Calculated properties

| compound | system | method | remark | result |
|---|---|---|---|---|
| bare Cu(111) | H2 adsorbed on a full inhibitor layer of butanoic acid (bound by nPrCOOH → C4H7O2* + ½ H2; 6.1 per nm²), 1.48 nm² cell, gas at 10 Pa | transition-state theory on rev-vdW-DF2//r2SCAN+rVV10 | r2SCAN+rVV10 missed its lab check on layers' densities and losses | log10 of the equilibrium fractional coverage by the intact molecule at 250 °C, ignoring reactions -10.9 |
| methylated amorphous SiO₂ with 2.8 × 10¹⁴ Si-CH₃/cm² and 1.4 × 10¹⁴ OH/cm² (SiOCH model) | Si(NCO)4 adsorbed, surface cell area 1.45 nm², p = 10 Pa | transition-state theory on ωB97M-V//r2SCAN+rVV10 | not checked against measurements; one patch of a glass that a learned potential made; the slab may have a lower form | log10 of the equilibrium fractional coverage by the intact molecule at 250 °C, ignoring reactions -6.9 |
| clean (101̄0) facet of Ru | MoO2Cl2 adsorbed on a full inhibitor layer of aniline (bound by aniline → C6H6N* + ½ H2; 3.3 per nm²), surface cell area 0.92 nm², p = 10 Pa | transition-state theory on rev-vdW-DF2//r2SCAN+rVV10 | not checked against measurements; its electronic state is in doubt; r2SCAN+rVV10's magnetism here may be an artefact; the inhibitors move aside, over an unknown barrier; with estimated vibrations | log10 of the equilibrium fractional coverage by the intact molecule at 400 °C, ignoring reactions -6.7 |
| a-HfO₂ (6.7 OH/nm²) | (cyclopentadienyl)tris(dimethylamido)hafnium adsorbed on a full inhibitor layer of 1-octanethiol (bound by OctSH + OH* → C8H17S* + H2O; 4.2 per nm²), surface cell area 1.19 nm², p = 10 Pa | transition-state theory on optB88-vdW//r2SCAN+rVV10 | not checked against measurements; one patch of a glass that a learned potential made; with estimated vibrations | log10 of the equilibrium fractional coverage by the intact molecule at 250 °C, ignoring reactions -6.7 |
| clean TiN(100) surface | bis(ethylcyclopentadienyl)ruthenium adsorbed on a full inhibitor layer of p-toluidine (bound by toluidine → C7H8N* + ½ H2; 5.6 per nm²), less one molecule per cell,, surface cell area 1.78 nm², p = 10 Pa | transition-state theory on r2SCAN+rVV10 | not checked against measurements; with estimated vibrations | log10 of the equilibrium fractional coverage by the intact molecule at 250 °C, ignoring reactions -8.1 |
| clean (110) facet of W | methoxo(methyl)bis(methylcyclopentadienyl)hafnium adsorbed on a full inhibitor layer of aniline (bound by aniline → C6H6N* + ½ H2; 2.7 per nm²), less one molecule per cell,, surface cell area 1.48 nm², p = 10 Pa | transition-state theory on r2SCAN+rVV10 | not checked against measurements; with estimated vibrations | log10 of the equilibrium fractional coverage by the intact molecule at 250 °C, ignoring reactions -4.0 |